DFT results

1. caesium hexachlorogermanate (Cs2GeCl6) (Fm-3m), neutral Cs interstitial (Cs_i), supercell size: 36 atoms, reference: pure elements: GGA-PBEsol E_form -0.18 eV